First-principles data

## Hf3Pd2Zn3 (space group P-62m)
r2SCAN results
total DOS at the Fermi energy calculated with SOC: 0.72 per eV per atom

## orthorhombic Tb8CrTe13Cl (space group Cmc21)
r2SCAN+rVV10 results
DOS(EF): 0.038 per eV per atom